Computed values

r2SCAN+rVV10 gives the reaction SiH3Cl(g) → SiH3* + Cl* (dissociative adsorption; SiH3 goes to the Si rest atom and Cl to the Si adatom) at an adatom and the nearest rest atom (bare Si and bare Si) on clean Si(111)-2×2 with adatoms (1.54 nm² supercell) (remark: not checked against measurements) an adsorption energy before reaction (negative if bound) of -0.36 eV and a reaction energy (from the separated reactants to the product) of -2.12 eV.
ωB97M-V//r2SCAN+rVV10 predicts that the reaction O-H* + HfI4 → O-HfI3* + HI (first ligand exchange) on silanol-terminated SiO2(101) in the α-cristobalite structure, αOH = 4.9 OH/nm² (single silanols only) (1.63 nm² surface cell) (remark: not checked against measurements) has an adsorption energy before reaction (negative if bound) of -1.17 eV, a reaction energy (from the separated reactants to the separated products) of -0.47 eV, a reaction energy (from the separated reactants to the separated products, at the best site found) of -0.93 eV, a reaction energy (from the separated reactants to the adsorbed products, before desorption) of -0.90 eV and a desorption energy of the gaseous product of 0.43 eV.
HSE06-D3(BJ)//r2SCAN+rVV10 gives the reaction SiH2Cl2(g) → SiH2Cl* + Cl* (dissociative adsorption) at two bonded surface atoms (bare Ge and bare Ge) on otherwise H-terminated Si(110) (1.25 nm² surface cell) (remark: not checked against measurements) an adsorption energy before reaction (negative if bound) of -0.50 eV and a reaction energy (from the separated reactants to the product) of -1.83 eV.